First-principles data

1. Cs3RbPd2Bi2As2 (Amm2): PBE (remark: doubtful: the cell and its end members may not have kept one structure) excess enthalpy over a mechanical mixture of Amm2 Cs2PdBiAs and Amm2 Rb2PdBiAs 2.955 meV/atom